formula; space group; system; theory; remark; result
Ga5PAs2Sb2; P1; neutral P antisite on the Ga site (site 2 of 5), 30-atom supercell, referenced to the pure elements; MACE-MPA-0 (machine-learned potential); -; defect formation energy 1.80 eV
In3Ga3PSb5; Cm; -; r2SCAN+SOC; -; computed gap between filled and empty levels 0.031 eV
Sr2Cu3NiAs4; P-4m2; neutral Ni antisite on the Cu site (4-fold site), 30-atom supercell, referenced to the pure elements; HSE; doubtful: it includes the strain energy of another functional's geometry; defect formation energy -0.13 eV
Bi2Sb2S3Te3; -; sheet; HSE12; -; ionization potential 5.42 eV
BaPt2Ga2; I4/mmm; neutral Pt antisite on the Ga site, 25-atom supercell, referenced to the pure elements; MACE-MPA-0 (machine-learned potential); -; defect formation energy 0.78 eV
Sr2Al2O5; Ima2; -; N12; doubtful; hole mass (harmonic mean over directions) 1.483 m_e
Cs2PtCl4 (cesium tetrachloroplatinate); P4/mmm; substitutional Ga on the Pt site, 1/4 substitution; HSE; -; "lattice constant a 7.648 Å; lattice constant c 4.683 Å; mean distance from the doped site to its 4 nearest neighbours 2.484 Å; change in volume per atom 1.493 %"
HfMo3; Immm; -; GGA-PBEsol; -; elastic Debye temperature 359.8 K
Mn3N2 (manganese(II) nitride); P4/mmm; substitutional Y on the Mn site (14-fold site), 1/24 substitution; GGA-PBEsol; -; "lattice constant a 2.830 Å; lattice constant c 12.03 Å; mean distance from the doped site to its 2 nearest neighbours 2.183 Å; change in volume per atom 5.220 %"
TiCr3C2N2; C2/m; -; HSE; -; computed band gap 0.00 eV
TaIrAl; P-62m; (10-10) surface, 19.3 Å film; HSE; -; work function 4.56 eV
Ba2SnBi2; Cmc21; -; HSE; -; computed band gap 0.28 eV
MnPt4Co3Ni; Imm2; -; HSE; -; net moment 1.32 μB per atom
BNbO4 (110); F-43m; film thickness 13.4 Å; vdW-DF2; doubtful: it includes the strain energy of another functional's geometry; surface energy 1.69 J/m²
Fe5Sn (10-10); P-3m1; film thickness 7.1 Å; r²SCAN; -; surface energy 2.07 J/m²
Au4Cu4Sn; I4/m; (001) surface, 4.3 Å film; r²SCAN; doubtful; density of states within about 0.2 eV of the Fermi level 0.341 states/eV per atom